Calculated properties

| Crystal | System | Method | Remark | Result |
|---|---|---|---|---|
| MeOH adsorbed on 4H-SiC(000-1), with one H on each top C atom | associative (non-dissociative) adsorption at 1.02 nm⁻² | r²SCAN+rVV10 | - | deformation energy of the surface 0.01 eV; deformation energy of the adsorbate 0.00 eV; interaction energy of the deformed adsorbate and surface -0.26 eV; nonlocal dispersion term of the adsorption energy -0.14 eV; zero-point energy change on adsorption 0.03 eV; highest harmonic wavenumber of the adsorbate 3769 cm-1 |
| ZrCl4 on clean ZrN(100) | associative (non-dissociative) adsorption at 0.73 nm⁻² | r²SCAN+rVV10 | - | deformation energy of the surface 0.74 eV; deformation energy of the adsorbate 2.90 eV; interaction energy of the deformed adsorbate and surface -8.94 eV; nonlocal dispersion term of the adsorption energy -0.66 eV; zero-point energy change on adsorption 0.03 eV; highest harmonic wavenumber of the adsorbate 301 cm-1 |
| HBr on the GaN(0001) surface with three Cl atoms per four top-layer Ga | associative (non-dissociative) adsorption at 0.95 nm⁻² | r²SCAN+rVV10 | the slab has an unscreened polarization field | deformation energy of the surface 0.00 eV; deformation energy of the adsorbate 0.00 eV; interaction energy of the deformed adsorbate and surface -0.20 eV; nonlocal dispersion term of the adsorption energy -0.11 eV; zero-point energy change on adsorption 0.03 eV; highest harmonic wavenumber of the adsorbate 2562 cm-1 |
| OH on clean GaP(110) | associative (non-dissociative) adsorption at 0.80 nm⁻² | r²SCAN+rVV10 | - | deformation energy of the surface 1.17 eV; deformation energy of the adsorbate 0.00 eV; interaction energy of the deformed adsorbate and surface -3.71 eV; nonlocal dispersion term of the adsorption energy -0.08 eV; zero-point energy change on adsorption 0.13 eV; highest harmonic wavenumber of the adsorbate 3769 cm-1 |
| N2 adsorbate on a hydroxylated monoclinic HfO2(001) surface with a bridging OH coverage of 7.6 per nm² | associative (non-dissociative) adsorption at 0.95 nm⁻² | r²SCAN+rVV10 | - | deformation energy of the surface 0.04 eV; deformation energy of the adsorbate 0.00 eV; interaction energy of the deformed adsorbate and surface -0.29 eV; nonlocal dispersion term of the adsorption energy -0.14 eV; zero-point energy change on adsorption 0.03 eV; highest harmonic wavenumber of the adsorbate 2424 cm-1 |
| Zr(NMe2)4 adsorbed on Si(100)-(2×1), with one NH2 and one H on each dimer, and every NH2 on the same side of the row | associative (non-dissociative) adsorption at 0.85 nm⁻² | r²SCAN+rVV10 | - | deformation energy of the surface 0.21 eV; deformation energy of the adsorbate 0.49 eV; interaction energy of the deformed adsorbate and surface -1.62 eV; nonlocal dispersion term of the adsorption energy -0.62 eV |
| OH adsorbed on bare Ni(100) | coverage 1.04 per nm², intact | r²SCAN+rVV10 | - | deformation energy of the surface 0.10 eV; deformation energy of the adsorbate 0.01 eV; interaction energy of the deformed adsorbate and surface -4.16 eV; nonlocal dispersion term of the adsorption energy -0.14 eV; zero-point energy change on adsorption 0.13 eV; highest harmonic wavenumber of the adsorbate 3733 cm-1 |
| InMe3 adsorbed on fluorinated monoclinic ZrO2(001), with 7.5 bridging F per nm² | coverage 0.93 per nm², intact | r²SCAN+rVV10 | - | deformation energy of the surface 0.46 eV; deformation energy of the adsorbate 0.75 eV; interaction energy of the deformed adsorbate and surface -2.33 eV; nonlocal dispersion term of the adsorption energy -0.43 eV |
| MeOH adsorbed on bare InAs(110) | coverage 0.64 per nm², intact | r²SCAN+rVV10 | - | deformation energy of the surface 0.07 eV; deformation energy of the adsorbate 0.02 eV; interaction energy of the deformed adsorbate and surface -1.02 eV; nonlocal dispersion term of the adsorption energy -0.16 eV; zero-point energy change on adsorption 0.04 eV; highest harmonic wavenumber of the adsorbate 3509 cm-1 |
| SiMe3Cl adsorbed on fluorinated anatase TiO2(001), with 4.7 terminal F per nm² | associative (non-dissociative) adsorption at 0.78 nm⁻² | r²SCAN+rVV10 | the real surface's reconstruction is left out; at best metastable, as a reacted form is lower in r2SCAN+rVV10 | deformation energy of the surface 0.52 eV; deformation energy of the adsorbate 0.05 eV; interaction energy of the deformed adsorbate and surface -1.13 eV; nonlocal dispersion term of the adsorption energy -0.41 eV |
| SF6 adsorbed on the clean Cu(100) surface | associative (non-dissociative) adsorption at 0.99 nm⁻² | r²SCAN+rVV10 | at best metastable, as a reacted form is lower in r2SCAN+rVV10 | deformation energy of the surface 0.00 eV; deformation energy of the adsorbate 0.00 eV; interaction energy of the deformed adsorbate and surface -0.27 eV; nonlocal dispersion term of the adsorption energy -0.21 eV |
| B2H6 on clean Cu2O(111) | associative (non-dissociative) adsorption at 0.81 nm⁻² | r²SCAN+rVV10 | at best metastable, as a reacted form is lower in r2SCAN+rVV10 | deformation energy of the surface 0.28 eV; deformation energy of the adsorbate 0.13 eV; interaction energy of the deformed adsorbate and surface -1.20 eV; nonlocal dispersion term of the adsorption energy -0.20 eV |
| CO2 on C-type (bixbyite) Y2O3(111) after fluorination to 3.1 bridging F per square nanometre | associative (non-dissociative) adsorption at 0.52 nm⁻² | r²SCAN+rVV10 | - | deformation energy of the surface 0.78 eV; deformation energy of the adsorbate 2.30 eV; interaction energy of the deformed adsorbate and surface -4.43 eV; nonlocal dispersion term of the adsorption energy -0.21 eV; zero-point energy change on adsorption 0.06 eV; highest harmonic wavenumber of the adsorbate 1681 cm-1 |
| C2H4 on clean Si0.5Ge0.5(100)-p(2×2) with buckled dimers | associative (non-dissociative) adsorption at 0.82 nm⁻² | r²SCAN+rVV10 | one random arrangement of the alloy | deformation energy of the surface 0.54 eV; deformation energy of the adsorbate 2.36 eV; interaction energy of the deformed adsorbate and surface -4.71 eV; nonlocal dispersion term of the adsorption energy -0.17 eV; zero-point energy change on adsorption 0.06 eV; highest harmonic wavenumber of the adsorbate 3115 cm-1 |
| Mo(CO)6 + bare TiN(111) (Ti-terminated) system | associative (non-dissociative) adsorption at 1.08 nm⁻² | r²SCAN+rVV10 | the slab's magnetism is unchecked; the slab's magnetism is probably much exaggerated | deformation energy of the surface 2.24 eV; deformation energy of the adsorbate 14.43 eV; interaction energy of the deformed adsorbate and surface -26.72 eV; nonlocal dispersion term of the adsorption energy -1.04 eV |